formula & symmetry & case & expt. & functional & calculated widest gap near the Fermi level [eV] & calculated gap between filled and empty levels [eV] \\
\hline
hexagonal TiBaO3 & - & W_Ti (site 1 of 2), site fraction 1/6 & undoped TiBaO3 (P4mm): band gap 3.3 eV & r²SCAN+D3(BJ)-ATM & 2.208 & 0.000 \\
ScMg2SbO6 & R3 & neutral Sc_i, 40-atom host supercell & - & HSE & 2.783 & 0.000 \\
InSiTe3 & P-31m & Mg_In, site fraction 1/6 & - & rev-vdW-DF2 & 0.215 & 0.000 \\
Al3Ga4Sb7 & R3 & neutral Vac_Sb (next to 2 Al and 2 Ga), 28-atom host supercell & - & r²SCAN & 0.334 & 0.000 \\